Calculations on a nearest-neighbor Fe_Ga–B_Ga pair in GaN (charge 0, spin 5/2, about C1 symmetry, nucleus: Ga with 4 N at 1.95 to 1.96 Å, 3.24 Å from the atom with the most spin) with PBEsol on HSE06 geometries (remark: the isotropic part lacks core polarization) yield a gallium-69 contact hyperfine constant of 9.50 MHz and a ⁶⁹Ga anisotropic hyperfine parameter b (A∥ = a + 2b) of 1.18 MHz.